First-principles data

compound; symmetry; system; theory; remark; result
PtCo2CrN; P4/mmm; -; DFT-LDA; doubtful; "magneto-crystalline anisotropy energy per atom (positive values indicate an easy axis) 0.315 meV/atom; MCA energy density (+ easy axis, − easy plane) 4.896 MJ/m³; orbital part of the moment on the most strongly magnetic element 0.005 μ_B"
Au3Cr; Pm-3m; (001) biaxial strain, ε = +1%; DFT-LDA; doubtful; "magneto-crystalline anisotropy energy per atom (positive values indicate an easy axis) -0.071 meV/atom; MCA energy density (+ easy axis, − easy plane) -0.708 MJ/m³"
Cu2Pt2Co; P-3m1; uniaxially strained by +2.4% along [0001], zero transverse strain; DFT (PBEsol); doubtful; "magneto-crystalline anisotropy energy per atom (positive values indicate an easy axis) 0.017 meV/atom; MCA energy density (+ easy axis, − easy plane) 0.201 MJ/m³"
Mn4CoPtNi4; P4/m; -; DFT-LDA; "not the ground state; doubtful"; "magneto-crystalline anisotropy energy per atom (positive values indicate an easy axis) 0.039 meV/atom; MCA energy density (+ easy axis, − easy plane) 0.580 MJ/m³; orbital part of the moment on the most strongly magnetic element 0.033 μ_B"